Computed values

When the monocation [Ce(NO3)(OH)(H2O)6]⁺ in water solution (distorted tricapped trigonal prismatic, doublet, ligand bound by 2 O; ligand, in any protonation state: nitrate) is calculated with B3LYP-D4/C-PCM with no outer waters, the length of the shortest bond between Ce and the ligand's O is 2.733 angstrom, the longest bond length from Ce to the ligand's O is 2.854 Å, the Ce–OH bond length is 2.239 angstrom, the minimum Ce–O(H2O) bond distance is 2.604 angstrom and the Ce–H2O bond length (max) is 2.679 angstrom.
We ran PBE0-D3(BJ) on the gas-phase reaction Y(OMe)3 + H2O → Y(OH)(OMe)2 + MeOH and found that its imaginary frequency of the transition state (absolute value) is 802 cm⁻¹, its d(O-H) of the breaking bond in the transition state is 1.208 angstrom, its d(Y-O) of the breaking bond in the transition state is 2.232 angstrom, its d(O-H) of the forming bond in the transition state is 1.219 angstrom and its d(Y-O) of the forming bond in the transition state is 2.268 angstrom.
We ran r2SCAN + Boltzmann transport with a constant relaxation time on KRh2P2 (space group I4/mmm) (r2SCAN structure) (remark: this method missed its lab check on Hall coefficients for a constant mean free path; a component's sign depends on the scattering that is assumed; so anisotropic that a polycrystal's value can lie far from the mean) and found that its ordinary Hall coefficient R0 at 295 K in a weak field parallel to a (negative for electron-like carriers) is 1.31 ×10⁻¹⁰ m³/C, its 295 K low-field ordinary Hall coefficient (B along c, electrons negative, holes positive) is -5.09 ×10⁻¹⁰ m³/C and its 295 K ordinary Hall coeff. (low field, avg. over directions, − for electrons, + for holes) is -0.821 ×10⁻¹⁰ m³/C.
When the gas-phase ion-pair formation e⁻ + BHEt → BEt⁺ (rearranged) + H⁻ + e⁻ is calculated with CCSD(T)//ωB97X-D3(BJ) (remark: not checked against measurements), the thermochemical threshold Eth(0 K) is 11.01 eV.